| compound | system | functional | remark | result |
|---|---|---|---|---|
| elementary step HCOOH* → COOH* + H* on I-covered Mo(110) with 5.3 preadsorbed I atoms per nm² | 1.12 nm² cell | harmonic transition-state theory on optB88-vdW//rev-vdW-DF2 | the same calculation in rev-vdW-DF2 missed its lab check on clean surfaces' barriers; the barrier may be too high, as the path starts above the reactants' lowest state; the layer rearranges into a higher form than its reference, and a lower one may exist | base-10 logarithm of the forward reaction rate constant in s⁻¹ at 200 °C 10.1; base-10 logarithm of the forward reaction rate constant in s⁻¹ at 300 °C 10.7; base-10 logarithm of the forward reaction rate constant in s⁻¹ at 400 °C 11.1; base-10 logarithm of the per-site reverse rate constant in s⁻¹ at 300 °C and unit coverages 4.9 |
| reaction Ru(CH2CHCHCH2)(PhEt)* → Ru(CH2CHCHCH)(PhEt)* + H* on Ru(0001) precovered with 1.3 PhEt per nm² | 1.59 nm² cell, PhEt: ethylbenzene | harmonic transition-state theory on rev-vdW-DF2 | this method missed its lab check on clean surfaces' barriers; an adsorbate's ring lies on the surface, and has nearly left its metal; may be too fast, as any rise to the separated fragments isn't counted | base-10 logarithm of the forward reaction rate constant in s⁻¹ at 200 °C 10.6; base-10 logarithm of the forward reaction rate constant in s⁻¹ at 300 °C 10.9; base-10 logarithm of the forward reaction rate constant in s⁻¹ at 400 °C 11.1 |
| the reaction Rh(MeCp)(chd)* + O* → Rh(chd)* + cyclo[C(CH3)(O)CHCHCHCH]* on Rh(211) | chd: 1,3-cyclohexadiene | harmonic transition-state theory on optB88-vdW//rev-vdW-DF2 | the same calculation in rev-vdW-DF2 missed its lab check on barriers; an adsorbate's ring lies on the surface, and has nearly left its metal; the barrier may be too low, as DFT didn't follow the whole path; only an estimate, as no saddle converged | log10(kf/s⁻¹) at 200 °C, per site at unit coverages 0.3; log10(kf/s⁻¹) at 300 °C, per site at unit coverages 2.5; log10(kf/s⁻¹) at 400 °C, per site at unit coverages 4.1 |
| decomposition of adsorbed SiBr₂Cl to adsorbed SiBrCl and adsorbed Br on silicon-terminated HfSi(210) (indexed with b < c < a) | - | harmonic transition-state theory on rev-vdW-DF2 | this method missed its lab check on barriers | base-10 logarithm of the forward reaction rate constant in s⁻¹ at 200 °C 12.0; base-10 logarithm of the forward reaction rate constant in s⁻¹ at 300 °C 12.1; base-10 logarithm of the forward reaction rate constant in s⁻¹ at 400 °C 12.2; base-10 logarithm of the per-site reverse rate constant in s⁻¹ at 300 °C and unit coverages 8.9 |